Simulation summary

In2ZrF6 (space group P-3m1) by r2SCAN+rVV10 -> In 5s orbital occupancy per atom 1.5, centroid of the occupied In 5s PDOS (E_VBM = 0) -3.26 eV, In 5p orbital occupancy per atom 0.8, centroid of the occupied In 5p PDOS (E_VBM = 0) -4.15 eV, Zr 4d orbital occupancy per atom 1.5, centroid of the occupied Zr 4d PDOS (E_VBM = 0) -7.10 eV
Eu2(CN2)Cl2 (space group C2/m) by r²SCAN -> N 2p orbital occupancy per atom 3.9, centroid of the occupied N 2p PDOS (E_VBM = 0) -5.94 eV, Cl 3p orbital occupancy per atom 5.4, centroid of the occupied Cl 3p PDOS (E_VBM = 0) -5.82 eV
PdIrTeO6 (space group P-31c) by r²SCAN -> Pd 4d orbital occupancy per atom 8.4, E_F-referenced center of mass of the occupied Pd 4d partial DOS -2.73 eV, Ir 5d orbital occupancy per atom 6.7, E_F-referenced center of mass of the occupied Ir 5d partial DOS -3.41 eV, Te 5s orbital occupancy per atom 0.9, E_F-referenced center of mass of the occupied Te 5s partial DOS -10.55 eV
ScInO (space group R-3m) by r²SCAN -> Sc 3d orbital occupancy per atom 1.4, E_F-referenced center of mass of the occupied Sc 3d partial DOS -4.98 eV, In 5s orbital occupancy per atom 1.2, E_F-referenced center of mass of the occupied In 5s partial DOS -5.26 eV, In 5p orbital occupancy per atom 2.0, E_F-referenced center of mass of the occupied In 5p partial DOS -2.98 eV
Ba3ScP3 (space group Pnma) by r2SCAN+rVV10 -> Ba 5p orbital occupancy per atom 6.0, centroid of the occupied Ba 5p PDOS (E_VBM = 0) -12.77 eV, Sc 3d orbital occupancy per atom 1.7, P 3p orbital occupancy per atom 4.7, centroid of the occupied P 3p PDOS (E_VBM = 0) -0.97 eV
Mn2PdCuN (space group P4/mmm) by r²SCAN -> N 2p orbital occupancy per atom 4.5, E_F-referenced center of mass of the occupied N 2p partial DOS -6.13 eV
TlCu2OsCl8 (space group P-1) by r2SCAN+U+rVV10 -> Tl 6s orbital occupancy per atom 2.0, E_F-referenced center of mass of the occupied Tl 6s partial DOS -4.05 eV, Tl 6p orbital occupancy per atom 0.7, Cu 3d orbital occupancy per atom 9.7, E_F-referenced center of mass of the occupied Cu 3d partial DOS -2.56 eV, Os 5d orbital occupancy per atom 6.0
ZnScCrO4 (space group Imma) by r2SCAN+U -> Zn 3d orbital occupancy per atom 9.9, centroid of the occupied Zn 3d PDOS (E_VBM = 0) -5.00 eV, Sc 3d orbital occupancy per atom 1.2, centroid of the occupied Sc 3d PDOS (E_VBM = 0) -3.53 eV, Cr 3d orbital occupancy per atom 4.1, centroid of the occupied Cr 3d PDOS (E_VBM = 0) -2.04 eV